First-principles data

We ran PBEsol on HSE06 geometries on a Se substitutional on O (Se_O) in monoclinic HfO2 [P21/c] (charge +1, spin 1/2, on the O site with 3 Hf at a mean 2.08 Å, about C1 symmetry, nucleus: O with 3 Hf at 2.08 to 2.16 Å, 3.02 Å from the atom with the most spin) (remark: this charge is never the stable one) and found that its isotropic hyperfine parameter a for ¹⁷O is -5.85 MHz, its ¹⁷O dipolar hyperfine coupling T (A∥ = a_iso + 2T) is -4.09 MHz, its oxygen-17 quadrupole coupling constant (QCC) is 1.54 MHz and its spin-up minus spin-down electron count in the atom's Voronoi cell is 0.030 electrons.

We ran PBEsol on HSE06 geometries on the Si–C complex (Si_Al–C_O) in alpha-Al2O3 [R-3c] (charge +2, spin 1/2, about C1 symmetry, nucleus: O with 4 Al at 1.86 to 2.12 Å, 2.53 Å from the atom with the most spin) and found that its isotropic hyperfine parameter a for ¹⁷O is -18.8 MHz, its ¹⁷O dipolar hyperfine coupling T (A∥ = a_iso + 2T) is -9.42 MHz, its oxygen-17 quadrupole coupling constant (QCC) is 1.97 MHz and its spin-up minus spin-down electron count in the atom's Voronoi cell is 0.060 electrons.

We ran hybrid DFT (HSE06) on the Si–La complex (Si_Zr–La_Zr) in monoclinic ZrO2 [P21/c] (charge 0, spin 1/2, about C1 symmetry, nucleus: O with 3 Zr at 2.03 to 2.14 Å, 2.66 Å from the atom with the most spin) (remark: a lower, rearranged state exists) and found that its isotropic hyperfine parameter a for ¹⁷O is -8.30 MHz, its ¹⁷O dipolar hyperfine coupling T (A∥ = a_iso + 2T) is -6.40 MHz, its oxygen-17 quadrupole coupling constant (QCC) is -0.52 MHz, its η_Q is 0.29, its spin-up minus spin-down electron count in the atom's Voronoi cell is 0.036 electrons and its N_s↑ − N_s↓ in the atom's PAW sphere is 0.001 electrons.